Computed values

[DFT-PBEsol] Sc₃Hf₂N₄ [#12] (remark: without LO-TO splitting): highest-frequency Γ mode without LO–TO splitting = 581 cm⁻¹
[DFT-PBEsol] NiCu₂Al [#160] (remark: without LO-TO splitting): highest-frequency Γ mode without LO–TO splitting = 353 cm⁻¹
[SevenNet-l3i5 (machine-learned potential)] CaTcF₆ [#225] (remark: without LO-TO splitting): highest-frequency Γ mode without LO–TO splitting = 639 cm⁻¹
[PET-OMAD-S (machine-learned potential)] CdSn4Te5 [I4/m] (remark: without LO-TO splitting): highest-frequency Γ mode without LO–TO splitting = 111 cm⁻¹
[DFT-PBEsol] SrY₂F₈ [#5] (remark: without LO-TO splitting): highest-frequency Γ mode without LO–TO splitting = 474 cm⁻¹
[EAM (force field)] Ag₅Cu [#123] (remark: without LO-TO splitting): highest-frequency Γ mode without LO–TO splitting = 192 cm⁻¹
[DFT-PBEsol] Ta₂VMo₃ [#123] (remark: without LO-TO splitting): highest-frequency Γ mode without LO–TO splitting = 301 cm⁻¹
[rVV10] Bi₂Sb₂S₃Se₃ [#26] (remark: without LO-TO splitting): highest-frequency Γ mode without LO–TO splitting = 266 cm⁻¹